First-principles data

Q: What does HSE06 give for the V(O)–Zr(Hf) complex in ferroelectric orthorhombic HfO₂ (charge +1, spin 1/2, on the O site with 3 Hf at a mean 2.10 Å, about C1 symmetry) (remark: the electron may be partly the host's own)?
A: The spin population summed over all Hf atoms is 0.35 electrons, the spin population summed over all O atoms is 0.37 electrons and the spin population summed over all Zr atoms is 0.28 electrons.

Q: What does HSE06 give for La on Hf's site next to Y on Hf's site in HfZrO4 (Pc) (polar orthorhombic phase, Hf and Zr in alternate (001) planes, charge -1, spin 1/2, about C1 symmetry) (remark: this charge is never the stable one)?
A: The spin population summed over all Hf atoms is -0.01 electrons, the spin population summed over all La atoms is 0.03 electrons, the spin population summed over all O atoms is 0.99 electrons, the spin population summed over all Y atoms is -0.01 electrons and the spin population summed over all Zr atoms is -0.01 electrons.